Calculated properties

| Formula | Space group | Method | Result |
|---|---|---|---|
| C4H6CuN8 | P2_1/c, monoclinic | r²SCAN+rVV10 | bandgap pressure coefficient α_P -103 meV/GPa; calculated ∂E_g/∂(ln V) 1.39 eV; calculated change in the smallest direct energy gap per unit volumetric strain 1.79 eV; logarithmic volume derivative of the magnetic moment 0.09; bulk modulus of elasticity 13.5 GPa |
| Cs2PtHgH6 | P-3m1 | r2SCAN | volume 25.4 Å^3/atom |
| MnPd3Au12 | P4/mmm, tetragonal | r2SCAN | N_3d(E_F) of Mn in states/(eV·Mn atom) 0.26; N_4d(E_F) of Pd in states/(eV·Pd atom) 0.24; N_5d(E_F) of Au in states/(eV·Au atom) 0.13 |
| HfAsP | P4/nmm, tetragonal | r2SCAN | calculated band-gap energy (incl. SOC) 0.00 eV |
| Ta2Rh2InSb | I-42d | r2SCAN | shortest Rh–Sb distance 2.63 Å; shortest Ta–Rh distance 2.66 Å; shortest Rh–In distance 2.70 Å |
| Rb2Mg5P4 | Cmcm, orthorhombic | r2SCAN | E_above_hull 0.0 meV atom⁻¹; cohesive energy 2.95 eV per atom; theoretical density 2.68 g/cm^3 |
| RbTi2Cl8 | P-1, triclinic | r²SCAN+U+rVV10 | formation enthalpy -1.80 eV per atom |
| La7YAl8O24 | Pm-3m | r2SCAN | volume 10.8 Å^3/atom |